- Hg3Ga3Sb2AsTe3 in Cm: mBEEF (remark: doubtful: it includes the strain energy of another functional's geometry) excess enthalpy over a mechanical mixture of R3m HgGaSbTe and R3m HgGaAsTe -0.233 meV atom⁻¹